r2SCAN+U predicts that Rb$_{2}$MnU$_{3}$O$_{11}$ [R$\bar{3}$c, #167] (at 600 K) has an intragranular κ$_{lat}$ along the a axis (grain size 100 nm) of 1.3 W/mK, a phonon thermal conductivity in the b direction inside one 100 nm grain of 1.3 W/mK and a c-axis lattice thermal conductivity of a single 100 nm grain of 1.3 W/mK.
r2SCAN and r2SCAN+rVV10 gives MgAl$_{2}$Te$_{4}$ [I$\bar{4}$, #82] an ordinary refractive index of 2.507 and a n$_{c}$ of 2.547.
r2SCAN + spin-orbit coupling gives n-type carriers in SrGeWO$_{6}$ [P312, #149] a maximum PF/τ at 300 K of 5.8 ×10¹⁰ W/(m K² s), a maximum PF/τ at 600 K of 15 ×10¹⁰ W/(m K² s) and a maximum PF/τ at 900 K of 22 ×10¹⁰ W/(m K² s).
r2SCAN+rVV10 and r2SCAN predicts that CdZn$_{2}$Se$_{3}$ [Cc, #9] has an elastic tensor component C$_{46}$ of -9.0 GPa.
r2SCAN + spin-orbit coupling gives n-type carriers in MgHg$_{2}$S$_{3}$ [Cmc2$_{1}$, #36] a thermoelectric power (TEP) at 600 K with doping of 1e+18 per cubic centimetre of -352 μV K⁻¹, a thermoelectric power (TEP) at 600 K with doping of 1e+19 per cubic centimetre of -170 μV K⁻¹ and a thermoelectric power (TEP) at 600 K with doping of 1e+20 per cubic centimetre of -55 μV K⁻¹.
r2SCAN + spin-orbit coupling gives hole-type charge carriers in Ba$_{2}$TaN$_{3}$ [C2/c, #15] a maximum PF/τ at 300 K of 9.9 ×10¹⁰ W/(m K² s), a maximum PF/τ at 600 K of 13 ×10¹⁰ W/(m K² s) and a maximum PF/τ at 900 K of 15 ×10¹⁰ W/(m K² s).
r²SCAN gives B2 TiOs an unscreened plasma frequency of 4.2 eV, a v$_{F}$,rms of 0.77 ×10⁶ m/s, a ħω_ln of 25 meV, a root-mean-square phonon energy ħω_2 weighted by electron–phonon coupling of 30 meV, a product λ⟨ω²⟩ of electron-phonon coupling strength and mean-square phonon energy of 75 meV² and a phonon energy at 50% of the integrated e-ph coupling strength λ of 29 meV.
r2SCAN+rVV10 gives CuPt-ordered InGaAs$_{2}$ (at 600 K) a percentage ratio of third-order to harmonic forces under classical thermal sampling of 24, a percentage of the inverse lifetime of heat-carrying phonons due to four-phonon collisions of 22 and a percentage of lattice thermal conductivity from wave-like tunnelling of 1.
r²SCAN gives KNa$_{2}$BN$_{2}$ [I4/mmm, #139] (at 300 K) an intragranular κ$_{lat}$ along the a axis (grain size 100 nm) of 3.0 W/mK, a phonon thermal conductivity in the b direction inside one 100 nm grain of 3.0 W/mK and a c-axis lattice thermal conductivity of a single 100 nm grain of 2.1 W/mK.
r2SCAN+U+rVV10 gives CsWCl6 [C2/c] a Cs a-axis RMS displacement at 298 K of 0.157 Å, a u$_{rms}$(Cs) along b at 298 K of 0.175 Å, a 298 K rms displacement ⟨u_c²⟩^(1/2) of cesium atoms of 0.165 Å, a W a-axis RMS displacement at 298 K of 0.129 Å, a u$_{rms}$(W) along b at 298 K of 0.134 Å and a 298 K rms displacement ⟨u_c²⟩^(1/2) of tungsten atoms of 0.127 Å.
r²SCAN gives BaNd$_{2}$PdO$_{5}$ [P4/mbm, #127] (at 600 K) a phonon frequency at 50% of cumulative κ$_{lat}$ (grain size 100 nm) of 78 cm^-1 and a phonon frequency at 90% of cumulative κ$_{lat}$ (grain size 100 nm) of 377 cm^-1.
r2SCAN + spin-orbit coupling predicts that GaSiS$_{3}$ [P$\bar{3}$1m, #162] has an intrinsic conductivity per unit relaxation time (σ/τ) at T = 900 K of 0.00066 ×10¹⁸ per Ω m s.